Calculated properties

Q: What does GGA-PBEsol give for TiV2NbO8 [C2/m]?
A: The net moment is 0.25 μB/atom.

Task: estimate the PBE0 result for CdMnTe2 [Pm].
Answer: net moment 0.00 μB/atom

Q: What does GGA-PBEsol give for CoNb2O6 [P42/mnm]?
A: The net moment is 0.33 μB/atom.

Q: What does GGA-PBEsol give for MnSbO3 [R3m]?
A: The net moment is 0.80 μB/atom.